{"compound": "Sc4Mg4B6O5", "space_group": "R-3m", "method": "PBE", "shear modulus [GPa]": 142, "Young's modulus [GPa]": 333}
{"compound": "Nb2Co3Be12Ga2", "space_group": "R-3m", "method": "r2SCAN", "energy of formation [eV/atom]": -0.17}
{"compound": "Cs2CuAs", "space_group": "Cmcm", "method": "r2SCAN", "volume [Å³/atom]": 35.0}
{"compound": "Ru2CrSi", "space_group": "Fm-3m", "method": "LDA", "energy of formation [eV/atom]": -0.38}
{"compound": "H3P2O2Cl3", "space_group": "Cm", "method": "r2SCAN+D4", "volume [Å³/atom]": 18.8}
{"compound": "Na2AuAs", "space_group": "Cmcm", "method": "HSE06", "volume [Å³/atom]": 22.8}
{"compound": "Rb2Ni3Se4", "space_group": "P63/mmc", "method": "PBE", "energy of formation [eV/atom]": -0.64}
{"compound": "Ti5As6", "space_group": "P-31m", "method": "a learned potential, harmonic, on a structure that the potential relaxed and DFT didn't", "lowest optical phonon at Γ (negative if imaginary) by a learned potential [cm⁻¹]": 104, "highest phonon at Γ without the LO shift by a learned potential [cm⁻¹]": 326, "lowest phonon among the waves that double the cell (negative if imaginary) by a learned potential [cm⁻¹]": 66, "most imaginary phonon (negative, or 0 if there is none) by a learned potential [cm⁻¹]": 0, "top of the phonon spectrum by a learned potential [cm⁻¹]": 326, "mean phonon frequency by a learned potential [cm⁻¹]": 192}
{"compound": "BaPa2O6", "space_group": "P-3m1", "method": "an optimally tuned hybrid (PBE-based, with a spin-orbit correction)", "calculated excess of the least direct gap over the band gap, by the optimally tuned hybrid [eV]": 0.14}
{"compound": "LaMnCo4", "space_group": "Cmmm", "method": "r2SCAN", "energy of formation [eV/atom]": -0.02}
{"compound": "Ca4FeO5", "space_group": "R-3m", "method": "r2SCAN", "volume [Å³/atom]": 12.8}
{"compound": "Ba3Gd2WO9", "space_group": "P-3m1", "method": "r2SCAN+U", "energy of formation [eV/atom]": -3.22}
{"compound": "ThGeTe", "space_group": "P4/nmm", "method": "r2SCAN+rVV10", "net moment [μB/atom]": 0.00}
{"compound": "Lu2CI2", "space_group": "R-3m", "method": "r2SCAN+rVV10", "barrier to sliding [meV/Å²]": 1.08, "barrier to sliding, at the harder gap if there are two [meV/Å²]": 1.08}
{"compound": "Ag2Te4IBr", "space_group": "P1", "method": "r2SCAN+rVV10", "energy of formation [eV/atom]": -0.18}
{"compound": "Sc2TiRh4Be", "space_group": "P4/mmm", "system": "spin polarisation off", "method": "r2SCAN", "bulk modulus [GPa]": 173}
{"compound": "RbAuF2", "space_group": "I4/mcm", "method": "r2SCAN", "energy of formation [eV/atom]": -1.82}
{"compound": "NaVO2F2", "space_group": "P21", "method": "HSE06", "calculated band gap [eV]": 3.86}
{"compound": "La3AsTe2", "space_group": "P63/mmc", "method": "r2SCAN", "density [g/cm³]": 6.32, "cohesive energy [eV/atom]": 5.06}
{"compound": "MnIF7", "space_group": "P4/nmm", "method": "r2SCAN", "energy of formation [eV/atom]": -2.00}
{"compound": "Ca2Y2Sn2O", "space_group": "I4/mmm", "method": "r2SCAN+rVV10", "bulk modulus [GPa]": 69}
{"compound": "YRu2P2", "space_group": "I4/mmm", "method": "PBE", "volume [Å³/atom]": 15.8}
{"compound": "Ca4Mn4ScO11", "space_group": "P1", "method": "r2SCAN+U", "largest atomic moment [μB]": 4.14, "lead of parallel spins over the best other order [meV per magnetic atom]": -13}
{"compound": "TlPbBr3", "space_group": "R-3", "method": "r2SCAN+rVV10", "bulk modulus [GPa]": 13}